[r²SCAN+rVV10] H2O adsorbed on bare Ir(111), coverage 0.98 per nm², intact (remark: this method missed its lab check): electronic adsorption energy ΔE_ads, exothermic negative = -0.65 eV
[RPBE ΔSCF on r²SCAN+rVV10 geometries] adsorbate-free W(110), Hf atom (in C10H10Hf; bonded to 8 C, and to 4 W of the surface) of reacted HfCp2Me2 (split into C10H10Hf (on W) and 2 × CH3 (on W)), at a coverage of 0.88/nm² (remark: not checked against measurements; other products may be lower; less sure for a transition metal in a compound): core-level Hf 4f7/2 binding-energy shift (relative to Hf bonded to 12 C in gaseous HfCp2Me2, after adding the adsorbate-free surface's work function) = -1.37 eV